At the HSE06+D3(BJ) level, NbSn2S6 [C2/m, No. 12] shows an enthalpy of formation of -0.75 eV per atom.

At the r²SCAN level, a (100) slab of ZrMn2B2 [I4/mmm, No. 139] (6.7 Å slab) shows an average nearest-neighbor distance of 2.066 Å, a film thickness (nucleus to nucleus) of 5.503 Å and a minimum distance between any two atoms of 1.676 Å.

At the r²SCAN level, a (010) slab of Nb2WRuO8 [Cmmm, No. 65] (3.4 Å slab) (remark: doubtful: a missing or small moment may come from starting with too little spin, or none) shows a workfunction of 6.60 eV.

At the HSE06 level, a neutral vacancy on the Y sublattice (next to 2 P, 1 S and 3 Se) in Y8P3Se4S [R-3m, No. 166] (calculated in a cell of 32 atoms) shows a density of states N(E) averaged over approximately E_F ± 0.4 eV of 0.278 states/eV per atom.

At the PET-OMat-S (machine-learned potential) level, the (100) surface of CoPtCu [I4mm] (10.6 Å film) shows a surface energy of 1.92 J m-2.

At the HSE06 level, a (110) slab of Ru2AuAl3 [P4/mmm, No. 123] (10.9 Å slab) shows a computed band-gap energy of 0.00 eV.

At the PBEsol level, BaSr3O4 [Amm2] (remark: doubtful: two programs disagree under PBEsol) shows an enthalpy of formation of -2.63 eV per atom.

At the HSE06 level, a Ni atom occupying a Fe lattice site in La2FeIn8 [P4/mmm, No. 123] (1 out of 4) (remark: not the ground state) shows a density of states N(E) averaged over approximately E_F ± 0.4 eV of 0.377 states/eV per atom, a spin polarization around the Fermi energy of -2.69 % and a largest atomic spin magnetic moment of 3.111 Bohr magnetons.

According to r²SCAN, Na3LiN12 [C2/m] has a harmonic average of the effective mass of holes over crystal directions of 2.152 m₀ and an energy of mixing ΔE_mix (reference states: LiN3 and NaN3, both in space group C2/m) of 10.11 meV/atom.

According to PET-OMAD-S (machine-learned potential), Nb5WSn2 [P-4m2, No. 115] has an average volume per atom of 17.9 Å^3/atom.

At the r²SCAN+SOC level, a (100) slab of Ti3Ge [Cmcm, No. 63] (9.0 Å slab) (remark: doubtful: it includes the strain energy of another functional's geometry) shows a surface energy of 2.44 J m-2.

At the LAK level, a neutral vacancy on the Co sublattice in CoPtSi [F-43m, No. 216] (calculated in a cell of 24 atoms) shows a density of states N(E) averaged over approximately E_F ± 0.4 eV of 0.501 states/eV per atom.

According to PET-OMat-S (machine-learned potential), Heusler TaRu2Al has an average volume per atom of 14.8 Å^3/atom.

At the HISS level, Pt substituting for Ni in Sc3NiZn2 [C2/m] (1 in 4) shows a density of states N(E) averaged over approximately E_F ± 0.4 eV of 0.454 states/eV per atom.

According to MS-B86bl, Nb3SeS [Cmcm, No. 63] has a computed band-gap energy of 0.00 eV.

At the HSE06 level, a (100) slab of Ti4N5 [I4/m, No. 87] (13.2 Å slab) shows a computed band-gap energy of 0.00 eV.

According to PET-OMAD-S (machine-learned potential), Hf3CuC [Cmcm] has a lowest zone-center optical phonon frequency (negative if imaginary) of 69.15 1/cm.

At the HSE06 level, the (001) surface of SrRh2As2 [P21/c] (12.6 Å film) shows a workfunction of 4.16 eV.

At the BEEF-vdW level, the (110) surface of Au5Cu4Ge [P4/mmm] (8.8 Å film) (remark: doubtful: it includes the strain energy of another functional's geometry) shows a surface energy of 0.84 J m-2.

At the PBEsol level, FrHO [Cmc21, No. 36] shows an a of 4.361 Å, a lattice parameter b of 11.51 Å and a cell length c of 4.466 Å.

At the r²SCAN level, a neutral interstitial F atom in In3AlAs2Sb2 [Amm2, No. 38] (calculated in a cell of 32 atoms) shows a largest displacement of a host atom of 0.478 Å.

According to PBEsol, a (0001) slab of MoPt3Pd3 [P63/m, No. 176] (6.7 Å slab) has a surface energy of 1.97 J m-2.

At the HSE06 level, a (10-10) thin film of triiron aluminide (Fe3Al) (film thickness ca. 9 Å, Miller–Bravais indices {10-10} in the hexagonal parent, Ni substitution at the outermost Fe positions) shows a density of states N(E) averaged over approximately E_F ± 0.2 eV of 0.336 states/eV per atom, a spin polarization around the Fermi energy of -23.27 % and a largest atomic spin magnetic moment of 3.050 Bohr magnetons.

According to rev-vdW-DF2, Zr2Te5S [Pm] has an enthalpy of formation of -0.81 eV per atom.

At the PBEsol level, ordered Sn0.5Ge0.5N [Ima2, No. 46] shows an a of 5.629 Å, a lattice parameter b of 7.695 Å and a cell length c of 5.092 Å.

At the HSE06 level, an Ag atom occupying a Rh lattice site (12-fold site) in YRh3P [I4mm, No. 107] (1 out of 15) shows a substitution energy of 1.18 eV.

At the HISS level, PtNi5Al6 [Cmmm, No. 65] shows a density of states N(E) averaged over approximately E_F ± 0.4 eV of 0.283 states/eV per atom.

According to PET-OMAD-S (machine-learned potential), Pb2Sn2TeSe3 [Cm, No. 8] (remark: doubtful: it includes the strain energy of another functional's geometry) has an energy of mixing ΔE_mix (reference states: PbSnSe2 and PbSnTe2, both in space group P21/m) of 27.28 meV/atom.

At the r²SCAN+rVV10 level, Pd2CoNiSb8 [P-1, No. 2] shows an average volume per atom of 21.4 Å^3/atom.

According to N12, a (110) slab of Ti3CN2 [Cmcm, No. 63] (8.0 Å slab) has a workfunction of 3.39 eV.

At the r²SCAN level, Y4ScSb5 [I4/m, No. 87] shows an average volume per atom of 29.1 Å^3/atom.

At the PBEsol level, a Hg atom occupying an In lattice site (site 1 of 2) in Zr5AgIn4 [P4/mmm, No. 123] (1 out of 16) shows a substitution energy of 0.10 eV.